Computed values

r²SCAN+D3(BJ) run on Sn5S4Se6 (P3m1) finished: mean atomic volume = 25 Å^3/atom